Calculated properties

PBEsol ΔSCF on r2SCAN+rVV10 geometries gives a surface N atom (bonded to H and Si, and to O of the adsorbate; donating an H bond to O; 1.3 Å below the adsorbate-free surface's top heavy atom) beside adsorbed atomic O on β-Si3N4 (0001) facet functionalized with OH at 6.0/nm² and NH at 6.0/nm² (surface concentration Γ = 0.67 nm⁻²) (remark: its lab check passed, but had no case like this; the surface is metastable, as it has a lower form; a bond of the surface opens) a N 1s BE (vs. E_vac of the adsorbate-free surface, one-point calibration to experiment) of 405.39 eV and a N 1s chemical shift referenced to the substrate's own N 1s line of 2.47 eV.

r2SCAN ΔSCF on r2SCAN+rVV10 geometries gives a surface N atom (bonded to 4 Ta, and to Hf of the adsorbate; 0.2 Å above the adsorbate-free surface's top heavy atom) beside intact adsorbed Hf(NMe2)4 on bare, distorted (100) surface of cubic TaN (surface concentration Γ = 0.65 nm⁻²) (remark: its lab check passed, but had no case like this; the thin slab distorts; the surface is metastable, as it has a lower form; the slab is probably too thin, so it may be 0.4 eV off) a N 1s BE (vs. E_F, one-point calibration to experiment) of 397.75 eV, a N 1s chemical shift referenced to the substrate's own N 1s line of -0.67 eV, an initial-state component of the N 1s binding energy shift with respect to the substrate line of -0.78 eV and a core-hole screening contribution to the N 1s BE shift relative to the substrate signal of 0.11 eV.

HSE06 ΔSCF on r2SCAN+rVV10 geometries gives an N atom (bonded to 2 C and Ga; accepting an H bond from O; one of 3 alike) of intact adsorbed Ga(NMe2)3 on hydroxylated α-Al2O3(0001) surface with 15.3 bridging OH groups per nm² (surface concentration Γ = 0.73 nm⁻²) (remark: its lab check passed, but had no case like this) a N 1s BE (vs. E_vac of the adsorbate-free surface, one-point calibration to experiment) of 402.31 eV.

PBEsol ΔSCF on r2SCAN+rVV10 geometries predicts that an N atom (in C6H19AlN3; bonded to H, 2 C and Al) of reacted Al(NMe2)3 (turned into C6H19AlN3 (with H from the slab, on O)) on Si(100)-(2×1):H,OH with one of each on every dimer and all OH along the same edge of the row (surface concentration Γ = 0.85 nm⁻²) (remark: its lab check passed, but had no case like this; the surface is metastable, as it has a lower form; other products may be lower) has a N 1s BE (vs. E_vac of the adsorbate-free surface, one-point calibration to experiment) of 405.84 eV.

PBEsol ΔSCF on r2SCAN+rVV10 geometries predicts that a surface N atom (bonded to 3 Al, and to Si of the adsorbate; 0.1 Å above the adsorbate-free surface's top heavy atom) beside reacted SiH3(NMe2) (split into C2H8NSi (on Al and N) and H (on Al)) on bare, unpassivated (10-10) AlN (surface concentration Γ = 1.08 nm⁻²) (remark: its lab check passed, but had no case like this; other products may be lower) has a N 1s BE (vs. E_vac of the adsorbate-free surface, one-point calibration to experiment) of 402.26 eV and a N 1s chemical shift referenced to the substrate's own N 1s line of 0.90 eV.

PBEsol ΔSCF on r2SCAN+rVV10 geometries gives a surface N atom (bonded to 2 H and 3 Ti; donating 2 H bonds to N; 0.2 Å above the adsorbate-free surface's top heavy atom) beside intact adsorbed CO on (111) surface of TiN with a full NH overlayer where the next nitrogen layer would lie (surface concentration Γ = 1.08 nm⁻²) (remark: its lab check passed, but had no case like this; an idealized termination; a bond of the surface opens) a N 1s BE (vs. E_F, one-point calibration to experiment) of 398.40 eV and a N 1s chemical shift referenced to the substrate's own N 1s line of 0.96 eV.